First-principles data

According to HSE06, the AgCa5(100) surface (C2/m, no. 12) (12.1 Å film) has a computed VBM–CBM gap of 0.00 eV.